Calculated properties

Formula, System, Method, Remark, Result
tmm adsorbed on Si-terminated tetragonal WSi2(112), tmm: trimethylenemethane, r2SCAN+rVV10//rev-vdW-DF2, the same calculation in rev-vdW-DF2 missed its lab check, "E_f (vs. CH4(g), H2(g)) 2.95 eV"
CCHCHCCHCHCHCO adsorbed on the Rh(211) surface, -, r2SCAN+rVV10//rev-vdW-DF2, the same calculation in rev-vdW-DF2 missed its lab check; the slab's lower magnetic state isn't used, E_f [CH4(g)/H2O(g)/H2(g) reference] 8.32 eV
MoO2(NH) adsorbed on Mo/N-terminated β-Mo2N(001), -, optB88-vdW//rev-vdW-DF2, the same calculation in rev-vdW-DF2 missed its lab check, "E_f (vs. Mo(s), NH3(g), H2O(g), H2(g)) -2.79 eV"
Ta((CH3)3CN)(N(CH3)2)3(NH) adsorbed on N-terminated ε-TaN(10-11), -, r2SCAN+rVV10//rev-vdW-DF2, the same calculation in rev-vdW-DF2 missed its lab check, "E_f (vs. Ta(s), CH4(g), NH3(g), H2(g)) 3.14 eV"
Ru(CH3)Cl3 adsorbed on Al-terminated RuAl(100), -, r2SCAN+rVV10//rev-vdW-DF2, the same calculation in rev-vdW-DF2 missed its lab check, "E_f (vs. Ru(s), CH4(g), HCl(g), H2(g)) -3.52 eV"
interstitial H near SiO2 on the (0001) and (000-1) faces of 4H-SiC, "4.7 Å into the 4H-SiC from interface 2, the C face, (000-1), of 4H-SiC against SiO2, bonded to 1 C + 1 Si at charge +1, bonded to 3 Si at charge -1, Fermi level at the VBM of 4H-SiC, against H2 molecules", r2SCAN, one site in one model; not checked against measurements, defect formation energy E_f for q = +1 1.03 eV; defect formation energy E_f for q = 0 2.87 eV; defect formation energy E_f for q = -1 3.79 eV
Sc(C2H5)I2 adsorbed on Al/Sc-terminated Al3Sc(111), -, RPBE//rev-vdW-DF2, the same calculation in rev-vdW-DF2 missed its lab check, "E_f (vs. Sc(s), CH4(g), HI(g), H2(g)) -2.73 eV"
CH2C(C)C(C)CH2 adsorbed on the Ru(10-15) surface, -, rev-vdW-DF2, this method missed its lab check, "E_f (vs. CH4(g), H2(g)) 4.71 eV"
N/Ti-terminated TiN(100) with adsorbed Ti(NH)Br3, -, rev-vdW-DF2, this method missed its lab check, "E_f (vs. Ti(s), HBr(g), NH3(g), H2(g)) -7.47 eV"
substitutional F on the O site in amorphous In-Zn-O (In:Zn = 2:1), "O site originally coordinated by two Zn (1.89, 1.98 Å) and two In (2.15, 2.18 Å), Fermi level at the CBM, relative to ½F2 and ½O2", HISS, a learned potential made the glass; not checked against measurements; one site in one model, E^f (q = +1) -0.76 eV; E^f (q = -1) 1.16 eV
"CH2CC adsorption on Ni-terminated δ-Ni2Si(100), axes ordered b < a < c", -, optB88-vdW//rev-vdW-DF2, the same calculation in rev-vdW-DF2 missed its lab check, "E_f (vs. CH4(g), H2(g)) 4.33 eV"
interstitial N2 molecule in 3:1:1 amorphous In-Ga-Zn oxide (ratio In:Ga:Zn), "at a void-edge site hosting molecular N2 at q = 0, neither N coordinated to a metal, EF = EC, N2 gas reference", HSE06, a learned potential made the glass; not checked against measurements; without dispersion; one site in one model, E^f (q = 0) 1.59 eV
SiCl2OH on the Ru/Si-terminated CsCl-type RuSi(110) surface, -, optB88-vdW//rev-vdW-DF2, the same calculation in rev-vdW-DF2 missed its lab check, "energy of formation from H2O(g), SiH4(g), HCl(g) and H2(g) -4.00 eV"
O vacancy in the vicinity of the a-InGaZnO4/a-SiO2 interface, "with the Fermi level at the a-InGaZnO4 VBM and O2 molecules as reference state, 4.3 Å into a-SiO2 from interface 2, 2 silicon neighbors", HISS, one site in one model; not checked against measurements, defect formation energy E_f for q = 0 5.74 eV
O2 interstitial in amorphous InGaZnO4 with a low mass density of 5.53 g cm⁻³, "next to a void, where at charge 0 it settles as triplet-state O2, both O atoms lacking metal bonds, Fermi level at the bottom of the conduction band, O2 gas as the reference state", r2SCAN, "a learned potential made the glass; not checked against measurements, and a related check on crystals missed; without dispersion; one site in one model; includes a lasting rearrangement of the glass", E^f (q = -1) -0.03 eV
interstitially incorporated N2 molecule in amorphous gallium-zinc oxide (Ga:Zn molar ratio of 1:1), "at a site next to a void, relaxing in charge state 0 to molecular N2 with one N not bonded to any metal and the other bonded to Zn at 2.29 Å, Fermi level at the CBM, relative to N2 gas", HSE06 (relaxed in HSE06), a learned potential made the glass; not checked against measurements; without dispersion; one site in one model, E^f (q = 0) 1.75 eV
Cl on O's site in amorphous In-Ga oxide (In:Ga = 3:1), "at an O site originally bonded to Ga at 1.81 Å, Ga at 1.99 Å, In at 2.10 Å, Fermi level at the conduction band minimum, against ½Cl2 and ½O2", HSE06 (relaxed in HSE06), "a learned potential made the glass; not checked against measurements; one site in one model; the ion has left its site, so it's more like an interstitial near a neutral vacancy", E^f (q = -1) 3.16 eV
BO adsorbed on Si-terminated NiSi2(111), -, RPBE//rev-vdW-DF2, the same calculation in rev-vdW-DF2 missed its lab check, E_f [BH3(g)/H2O(g)/H2(g) reference] -0.87 eV
CH3O adsorbed on Cl-precovered Ir(111) with 7.8 Cl atoms per nm², slab area 1.03 × 10⁻¹⁴ cm² per cell, rev-vdW-DF2, "this method missed its lab check on clean surfaces; the layer rearranges into a higher form than its reference, and a lower one may exist; the search may have missed a lower arrangement of the layer", E_f [CH4(g)/H2O(g)/H2(g) reference] 1.75 eV; ΔE_ads relative to the clean surface (positive = weaker adsorption) 0.62 eV
CH3CH2CH2 adsorbed on Si-terminated NbSi2(10-12), -, r2SCAN+rVV10//rev-vdW-DF2, the same calculation in rev-vdW-DF2 missed its lab check, "E_f (vs. CH4(g), H2(g)) 1.17 eV"
O vacancy near the interface of monoclinic HfO2 with its (001) face on amorphous SiO2, "1.9 Å into the amorphous SiO2 from interface 2, at a site bonded to 2 Si, Fermi level at the VBM of monoclinic HfO2, against O2 molecules", HISS, one site in one model; a nearby site is lower; a lower state of another sort isn't counted; not checked against measurements, defect formation energy E_f for q = +2 -0.73 eV
substitutional N on the O site in amorphous In-Zn-O (In:Zn = 1:1), "O site originally coordinated by three Zn (1.92, 1.96, 2.04 Å) and one In (2.21 Å), EF at the CBM, referenced to ½N2 and ½O2", HSE06 (relaxed in HSE06), "a learned potential made the glass; not checked against measurements, and a related check on crystals missed; one site in one model; includes a lasting rearrangement of the glass", E^f (q = +1) 4.53 eV
SiFI2 adsorbed on Si-terminated PtSi(011) (axes b < a < c), -, rev-vdW-DF2, this method missed its lab check, "energy of formation from HF(g), SiH4(g), HI(g) and H2(g) -3.77 eV"
interstitial hydrogen near the interface between HfO2 and Si(001), "0.3 Å into the Si from interface 1, the upper (001) face of Si against HfO2, bonded to 1 O at charge +1, bonded to 2 Hf at charge -1, Fermi level at the VBM of Si, against H2 molecules", HSE06, one site in one model; its depth differs with its charge; not checked against measurements, defect formation energy E_f for q = +1 -1.17 eV; defect formation energy E_f for q = -1 1.69 eV
"adsorbed SiH3SiHSiH3 on tetragonal MoSi2(112) (Si termination, 12.1 O/nm² preadsorbed)", slab area 1.24 × 10⁻¹⁴ cm² per cell, optB88-vdW//rev-vdW-DF2, the same calculation in rev-vdW-DF2 missed its lab check on clean surfaces; the surface itself rearranges; the layer has a lower arrangement that the search missed; may include a further rebuilding of the surface, "E_f (vs. SiH4(g), H2(g)) -0.74 eV; ΔE_ads relative to the clean surface (positive = weaker adsorption) 0.38 eV"
an O vacancy near the interface of SiO2 on Si3N4, "0.2 Å into the amorphous Si3N4 from interface 1, at a site bonded to 2 Si, Fermi level at the VBM of amorphous Si3N4, against O2 molecules", r2SCAN, one site in one model; the defect moves or rebonds away from this site; not checked against measurements, defect formation energy E_f for q = +1 6.64 eV
cyclo[CH2CH2CH2CH2CH] adsorbed on Sc/Si-terminated ScSi(010) (axes c < a < b), -, r2SCAN+rVV10//rev-vdW-DF2, the same calculation in rev-vdW-DF2 missed its lab check; the program warned about an electronic state, "E_f (vs. CH4(g), H2(g)) 3.65 eV"
interstitial hydrogen near the interface between amorphous HfO2 and monolayer MoS2, "0.3 Å into the monolayer MoS2 from interface 1, bonded to 1 O at charge +1, bonded to 1 Hf at charge -1, Fermi level at the VBM of monolayer MoS2, against H2 molecules", r2SCAN+rVV10, one site in one model; its depth differs with its charge; not checked against measurements, defect formation energy E_f for q = -1 2.39 eV
F on O's site in amorphous Ga-Zn oxide (Ga:Zn = 1:2), "at an O site originally bonded to Ga at 1.89 Å, Zn at 1.96 Å, Zn at 2.01 Å, Zn at 2.02 Å, Fermi level at the conduction band minimum, against ½F2 and ½O2", HSE06 (relaxed in HSE06), "a learned potential made the glass; not checked against measurements; one site in one model; the ion has left its site, so it's more like an interstitial near a neutral vacancy", E^f (q = -1) 0.27 eV
CH2C(O)CHC(CH2)O adsorbed on the Co(0001) surface, -, optB88-vdW//rev-vdW-DF2, the same calculation in rev-vdW-DF2 missed its lab check, E_f [CH4(g)/H2O(g)/H2(g) reference] 4.90 eV
CH3NC(CH3)(O)O adsorbed on the Cu(111) surface, -, r2SCAN+rVV10//rev-vdW-DF2, "the same calculation in rev-vdW-DF2 missed its lab check; some starts fell apart, so it may be short-lived", "energy of formation from CH4(g), NH3(g), H2O(g) and H2(g) 4.46 eV"
hfac adsorbed on Al-terminated θ-CuAl2(001), hfac: hexafluoroacetylacetonate, RPBE//rev-vdW-DF2, the same calculation in rev-vdW-DF2 missed its lab check; the surface itself rearranges, "energy of formation from H2O(g), CH4(g), HF(g) and H2(g) 9.39 eV"